DFT results

We ran r2SCAN+rVV10 on GeSbAsO6 (P312) and found that its ¹²¹Sb quadrupole coupling constant is 2.08 mm/s.
We ran r2SCAN+rVV10 on Ba2TaSbO6 (Fm-3m) and found that its ¹²¹Sb quadrupole coupling constant is 0.00 mm/s.